DFT results

Within r²SCAN, Sc on Al's site next to Ti on Al's site in wurtzite AlN (P63mc) (charge +1) is found to have a Q_N (Bader, single atom at r = 3.4 Å from the defect centre) of -2.25 e, a Q_Al (Bader, single atom at r = 3.5 Å from the defect centre) of 2.40 e, a Q_Al (Bader, single atom at r = 3.8 Å from the defect centre) of 2.40 e, a Q_Al (Bader, single atom at r = 4.1 Å from the defect centre) of 2.40 e, a Q_N (Bader, single atom at r = 4.3 Å from the defect centre) of -2.39 e and an average net Bader charge of 2 aluminum atoms at a distance of 4.4 Å from the defect centre of 2.40 e.
A surface N atom (bonded to 3 H and Ga; donating an H bond to Cl, donating an H bond to N; 0.1 Å above the adsorbate-free surface's top heavy atom) beside reacted HCl (split into Cl (with no bond to the surface) and H (on N)) on GaN(101̄0) with one NH₂ adsorbed at each top-layer Ga site and one H at each top-layer N site (θ = 1.01 nm⁻²) was studied in r2SCAN on r2SCAN+rVV10 geometries (remark: other products may be lower), where its ground-state q_Bader(N) equals -1.38 e and its final-state partial charge on N from Bader analysis, including the charge of the core hole equals -1.33 e.
A C dopant on a B site adjacent to a Mg dopant on a B site (C_B–Mg_B) in h-BN (at the measured lattice, charge 0, atom: N with 1 C at 1.30 Å, 1 B at 1.44 Å and 1 Mg at 1.94 Å, 1.3 Å from the defect) was studied in r²SCAN, where its N Bader charge q (ground state) equals -1.78 e and its change in N Bader charge relative to the perfect crystal equals 0.44 e.
An N atom (in a molecule with no bond to the surface; bonded to H and 2 C; accepting an H bond from O) of intact adsorbed HNEt2 on amorphous SiO2 with 4.1 OH per nm² (coverage 0.69 per nm²) was studied in r2SCAN on r2SCAN+rVV10 geometries (remark: one small patch, and a learned potential made the glass; the surface is metastable, as it has a lower form; at best metastable, as a reacted form is lower), where its ground-state q_Bader(N) equals -1.16 e, its final-state partial charge on N from Bader analysis, including the charge of the core hole equals -1.15 e and its Bader electron gain ΔN of the adsorbate in response to core ionization (overestimates the transferred charge) equals 0.13.
N on O's site next to Ti on Hf's site in monoclinic HfO2 (P21/c) (charge +3, on the O site with 3 Hf at 2.04 to 2.14 Å, atom: N with 2 O at 1.44 to 1.46 Å, 1 Ti at 1.99 Å and 2 Hf at 2.47 to 2.81 Å, part of the defect) was studied in r²SCAN, where its N Bader charge q (ground state) equals -0.18 e.
A surface N atom (bonded to 2 H and 2 Si; donating 2 H bonds to O; 1.3 Å below the adsorbate-free surface's top heavy atom) beside intact adsorbed ZrCl4 on β-Si₃N₄ (0001) facet functionalized with OH at 6.0/nm² and NH at 6.0/nm² (θ = 0.67 nm⁻²) was studied in r2SCAN on r2SCAN+rVV10 geometries (remark: the surface is metastable, as it has a lower form; a bond of the surface opens), where its ground-state q_Bader(N) equals -1.80 e and its final-state partial charge on N from Bader analysis, including the charge of the core hole equals -1.55 e.